Computed values

A substitutional gallium impurity at the nickel site in NiCo₂Fe (#160) (doped with 11.1% gallium) was studied in optB88-vdW, where its density of states N(E) averaged over approximately EF ± 0.4 eV equals 1.165 states/eV per atom, its spin polarisation in the vicinity of the Fermi level equals -39.52 %, its total spin magnetic moment of the cell equals 53.36 μ_B and its highest spin moment of any atom equals 2.273 μ_B.
ordered Ta₀.₅Nb₀.₅C (#187) was studied in HSE06 (remark: doubtful), where its density of states N(E) averaged over approximately EF ± 0.4 eV equals 0.311 states/eV per atom.
Pd₂LaGeSb (#67) was studied in r2SCAN+SOC, where its density of states N(E) averaged over approximately EF ± 0.4 eV equals 0.413 states/eV per atom.
Within PBEsol, a neutral magnesium-on-lanthanum antisite defect (site 2 of 4) in Sn₂La₉Mg (#123) (cell size N_atoms = 24) is found to have a density of states N(E) averaged over approximately EF ± 0.4 eV of 1.227 states/eV per atom.
Within PBEsol, neutral oxygen at an interstitial site in Ga₃CuBa (#107) (cell size N_atoms = 25) is found to have a density of states N(E) averaged over approximately EF ± 0.4 eV of 0.430 states/eV per atom.
A neutral Te vacancy (site 1 of 3) in Hf5Se7Te3 (P3m1) (45-atom cell) was studied in r2SCAN+SOC, where its density of states N(E) averaged over approximately EF ± 0.4 eV equals 0.292 states/eV per atom.
Within LDA, the neutral indium vacancy (9-fold site) in In₅Ir (#140) (cell size N_atoms = 24) is found to have a density of states N(E) averaged over approximately EF ± 0.4 eV of 0.382 states/eV per atom.
A substitutional indium impurity at the gallium site in GaPdCoTi (#216) (1 out of 8) was studied in r²SCAN, where its density of states N(E) averaged over approximately EF ± 0.4 eV equals 0.365 states/eV per atom, its spin polarisation in the vicinity of the Fermi level equals 30.29 % and its highest spin moment of any atom equals 1.603 μ_B.